[r2SCAN] tetragonal Ca2MnCu3Ge4 (P-4m2): formation energy = -0.40 eV/atom
[r2SCAN] monoclinic Zr3Ti2Co4 (C2/m): net magnetic moment = 0.00 μB/atom
[r²SCAN+rVV10] TlAgSn2Cl6 (P1): band centre from the valence band top (filled shells, Sn 5s) = -4.52 eV, electrons per atom (filled shells, Sn 5p) = 1.4, electrons per atom (filled shells, Cl 3p) = 5.4, band centre from the valence band top (filled shells, Cl 3p) = -2.57 eV
[r2SCAN] orthorhombic Li4TiO4 (Cmcm): mean Bader charge (Li) = 0.89 e, mean Bader charge (Ti) = 2.21 e, mean Bader charge (O) = -1.44 e
[r2SCAN] orthorhombic Rh2Pd2Pt (Cmcm): states at the Fermi level = 1.50 per eV per atom
[r²SCAN+U] cubic Ra2CrPuO6 (Fm-3m): formation energy = -2.98 eV/atom
[r²SCAN+rVV10] monoclinic Na2Pb2US6 (C2/m): nearest neighbours (U–S) = 2.53 Å, nearest neighbours (Pb–S) = 2.86 Å, nearest neighbours (Na–S) = 2.88 Å
[r2SCAN] cubic Rb2KRhH6 (Fm-3m): electrons per atom (filled shells, H 1s) = 1.3, band centre from the valence band top (filled shells, H 1s) = -1.83 eV
[r2SCAN] orthorhombic La2NiRh2Si3 (Amm2): electrons per atom (filled shells, La 5d) = 2.2, band centre from the Fermi level (filled shells, La 5d) = -2.68 eV, electrons per atom (filled shells, La 4f) = 0.2, band centre from the Fermi level (filled shells, La 4f) = -1.89 eV, electrons per atom (filled shells, Ni 3d) = 8.9, band centre from the Fermi level (filled shells, Ni 3d) = -1.87 eV
[r2SCAN] monoclinic LaPd2In2 (P21/m): nearest neighbours (Pd–In) = 2.62 Å, nearest neighbours (La–Pd) = 2.94 Å
[r²SCAN+U+rVV10] triclinic NiRh2F12 (P-1): bulk over shear modulus = 1.56, longitudinal sound speed = 3.56 km/s, transverse sound speed = 2.09 km/s, mean sound speed = 2.32 km/s, Debye temperature = 301 K, minimum lattice thermal conductivity = 0.82 W/(m K)
[r2SCAN] orthorhombic Y3Co2 (Pnnm): net magnetic moment = 0.12 μB/atom
[r2SCAN] tetragonal YHf2Ru3 (P4/mmm): mean Bader charge (Y) = 1.51 e, mean Bader charge (Hf) = 1.58 e, mean Bader charge (Ru) = -1.55 e
[r2SCAN] NiZr6Cl15 (Im-3m): mean Bader basin volume (Ni) = 21.4 Å³, mean Bader basin volume (Zr) = 13.2 Å³, mean Bader basin volume (Cl) = 29.4 Å³
[r2SCAN] cubic ScPd2Bi (Fm-3m) (remark: elastically unstable): density = 10.3 g/cm³
[r2SCAN] orthorhombic ScNpS3 (Cmcm): largest spin moment within a sphere = 3.62 μB
[r2SCAN] Na2PuSe2S (C2/m): computed band gap = 0.45 eV
[r2SCAN] HfNbRu2 (P4/mmm): colour CIELAB (L*) = 78, colour CIELAB (a*) = -1, colour CIELAB (b*) = -1, colour CIELAB (C*) = 2
[HSE06] La5Mo4O16 (P1): computed band gap = 1.54 eV
[r2SCAN] hexagonal CaIr3Ga2 (P6/mmm): mean Bader charge (Ca) = 1.47 e, mean Bader charge (Ir) = -0.87 e, mean Bader charge (Ga) = 0.57 e
[r²SCAN+rVV10] Sn2TaNbTe4 (P-6m2): wavelength (dip in reflectance) = 420 nm, reflectance (dip in reflectance) = 40 %
[HSE06] tetragonal BaSn2BrF5 (P4/nmm): computed band gap = 3.47 eV
[r²SCAN+rVV10 shifted to the HSE06 gap] monoclinic SiTe2 (P21/c): computed onset above band gap = 0.44 eV, onset of direct absorption at 10 per μm = 2.33 eV, direct absorption at 589 nm = 4.9 per μm, efficiency of an ideal solar cell 0.5 μm thick by direct absorption = 19.9 %
[r²SCAN+rVV10] rhombohedral KSnP (R3m): computed least direct gap = 1.30 eV, computed band gap with spin-orbit coupling = 1.11 eV